{"compound": "HfNb3Si2Ge2", "space_group": "Pm", "system": "+1.2% shear, axes [001] and [010]", "method": "r2SCAN", "average distance from each atom to its closest neighbor [Å]": 2.543, "minimum first-shell coordination distance d_min of Hf [Å]": 2.634, "maximum distance from Hf to its first-shell neighbors [Å]": 2.772}
{"compound": "Sb2Ga2SSe5", "space_group": "P-3m1", "system": "+1% uniaxial strain along [11-20], other dimensions held", "method": "r²SCAN+D3(BJ)", "average distance from each atom to its closest neighbor [Å]": 2.667, "minimum first-shell coordination distance d_min of Sb [Å]": 2.741, "maximum distance from Sb to its first-shell neighbors [Å]": 2.870}
{"compound": "Ca5S4Se", "space_group": "C2/m", "system": "+0.75% shear, axes [001] and [010]", "method": "HSE06", "average distance from each atom to its closest neighbor [Å]": 2.843, "minimum first-shell coordination distance d_min of Se [Å]": 2.917, "maximum distance from Se to its first-shell neighbors [Å]": 2.934}
{"compound": "ErPdAs2", "space_group": "P4/nmm", "system": "keeping the UPdAs2 lattice", "method": "PBEsol", "average distance from each atom to its closest neighbor [Å]": 2.704, "average distance from the Er site to its 12 nearest neighbors [Å]": 3.008}
{"compound": "YNiAl3", "space_group": "Pnma", "system": "+1.5% uniaxial strain along [010], other dimensions held", "method": "r2SCAN", "average distance from each atom to its closest neighbor [Å]": 2.529, "minimum first-shell coordination distance d_min of Y [Å]": 3.030, "maximum distance from Y to its first-shell neighbors [Å]": 3.337}
{"compound": "Ni4Si", "space_group": "P4/nmm", "system": "keeping the Pt4Si lattice", "method": "PBEsol", "average distance from each atom to its closest neighbor [Å]": 2.525, "mean first-shell distance at the Ni site [Å]": 2.628}
{"compound": "Cr3Se4", "space_group": "R-3", "system": "on the lattice of Mo3Se4", "method": "r2SCAN", "average distance from each atom to its closest neighbor [Å]": 2.419, "average distance from the Cr site to its 9 nearest neighbors [Å]": 2.496}
{"compound": "Ca3BiO6", "space_group": "R-3", "system": "keeping the Sr3BiO6 lattice", "method": "r2SCAN", "average distance from each atom to its closest neighbor [Å]": 2.238, "average distance from the Ca site to its 6 nearest neighbors [Å]": 2.474}
{"compound": "Ba3Ag2Bi4", "space_group": "C2/m", "system": "keeping the Ba3Ag2Sb4 lattice", "method": "PBEsol", "remark": "doubtful: a control may not isolate what it is meant to, or may not be quite as described", "average distance from each atom to its closest neighbor [Å]": 3.056, "average distance from the Bi site to its 3 nearest neighbors [Å]": 3.012}
{"compound": "V5Al2C3", "space_group": "R-3m", "system": "+3% shear strain between [1-100] and [11-20]", "method": "r2SCAN", "average distance from each atom to its closest neighbor [Å]": 2.142, "minimum first-shell coordination distance d_min of V [Å]": 1.976, "maximum distance from V to its first-shell neighbors [Å]": 2.095}
{"compound": "NiCuAl4", "space_group": "P3m1", "system": "-3% equibiaxial strain in (10-10), other strain components zero", "method": "r2SCAN", "average distance from each atom to its closest neighbor [Å]": 2.488, "minimum first-shell coordination distance d_min of Ni [Å]": 2.403, "maximum distance from Ni to its first-shell neighbors [Å]": 2.754}
{"compound": "NbCu3Al", "space_group": "Cmcm", "system": "[001] axis strained by +1.5%, remaining dimensions unchanged", "method": "r2SCAN", "average distance from each atom to its closest neighbor [Å]": 2.565, "minimum first-shell coordination distance d_min of Nb [Å]": 2.635, "maximum distance from Nb to its first-shell neighbors [Å]": 3.245}